DFT results

GGA-PBEsol run on CaIn2TiO6 in R3, No. 146, neutral Ti vacancy (V_Ti), 40-atom cell, from the pure elements finished: E_form = 15.7 eV
HSE06 hybrid DFT run on ordered Zr0.5Ti1.5C in P-3m1, No. 164, substitutional P on the C site (P_C) (next to 6 Ti), 1 in 12 finished: substitutional energy = -0.3 eV
HSE06 hybrid DFT run on YHOSe in P21/m, No. 11, (010) surface plane, 17.8 Å film finished: VBM depth below vacuum = 5.3 eV
optB88-vdW run on ZrPd2Al5 in I4/mmm, No. 139, (100) surface plane, 10.2 Å film finished: density of states N(E) averaged over approximately E_F ± 0.2 eV = 0.383 states/eV per atom
r2SCAN meta-GGA run on HfAsP in P4/nmm, V substituting for Hf, 1 in 8 finished: cell parameter a = 3.611 Å, lattice constant c = 7.875 Å, average bond length at the dopant site (9 nearest neighbors) = 2.639 Å, lattice volume change on a per-atom basis = -1.925 %
WC run on LiPdH in P4/mmm, No. 123, (110) surface plane, 21.4 Å film finished: calculated band-gap energy = 0.0 eV
HSE06 hybrid DFT run on SrNi2Si2N in I4/mmm, neutral N vacancy, 30-atom cell finished: density of states N(E) averaged over approximately E_F ± 0.4 eV = 0.335 states/eV per atom
r²SCAN+SOC run on hexagonal Ti3Sn finished: density of states N(E) averaged over approximately E_F ± 0.4 eV = 1.115 states/eV per atom
GGA-PBEsol run on GdTlTe2 in R-3m finished: cell parameter a = 4.396 Å, lattice constant c = 23.97 Å, ρ = 7.659 g/cm³, mean distance to the closest neighbouring atom = 3.161 Å, min. internuclear distance = 3.087 Å [experiment: a = 4.49, c = 24.23 Å (α-NaFeO2 type), density = 7.26 g/cm³ (α-NaFeO2 type, X-ray density)]
r2SCAN meta-GGA run on Hf4Ti4Ni3Pd in Pm, No. 6 finished: cell volume per atom = 17 A^3/atom
vdW-DF-C09 run on PtNi2Cu3 in Cm (remark: doubtful: it includes the strain energy of another functional's geometry) finished: E_form = 0.0 eV/atom
AM05 run on SrAgAuSnS4 in C2, No. 5 finished: E_form = -0.7 eV/atom
HSE06 hybrid DFT run on ZnSiO3 in Ibam, Sb substituting for Si, 1 in 8 finished: calculated max. energy gap near E_F = 2.036 eV, calculated occupied-unoccupied gap = 1.963 eV, total magnetization of the cell = 1 μ_B, maximum site-projected spin moment = 0.199 μ_B
r²SCAN+D3(BJ) run on germanium carbide in P42/mnm, No. 136 (remark: doubtful) finished: electron effective mass m* = 0.36 m_0
GGA-PBEsol run on Fe8Zn in I4/mmm, No. 139 finished: elastic stiffness constant C13 = 129.3 GPa, elastic stiffness constant C33 = 209.0 GPa, elastic stiffness constant C44 = 120.6 GPa, maximum site-projected spin moment = 2.212 μ_B, polycrystalline Poisson's ratio ν (Hill average) = 0.294, longitudinal wave velocity of the polycrystalline aggregate = 5.678 km/s
r2SCAN meta-GGA run on Re3MoO12 in Pmmm, No. 47 finished: cell parameter a = 3.770 Å, b-axis lattice constant = 5.335 Å, lattice constant c = 10.67 Å